Computed values

Be-doped rock-salt MgO (3 Be replacing Mg in 16 formula units), single quasirandom supercell, lattice fixed at its zero-stress parameters, P1 symmetry, a ≤ b ≤ c in pseudocubic notation, single-domain state at 0 K
functional: r2SCAN+rVV10 with PBEsol's Born charges and ε∞
remark: not checked against measurements; r2SCAN+rVV10 misses the rise in permittivity seen in real (Be,Mg)O films
b-axis large-signal dielectric constant κ for a ±1 MV/cm field swing: 10.2
change in b-axis polarization from 0 to 1 MV/cm, for the stiffer sign of the field: 0.81 μC cm⁻²
energy-storage density W at E = 1 MV/cm (E ∥ b, stiffer polarity): 0.40 J/cm³
P_ind along b at 1 MV/cm (softer field polarity): 0.81 μC cm⁻²
energy-storage density W at E = 1 MV/cm (E ∥ b, softer polarity): 0.41 J/cm³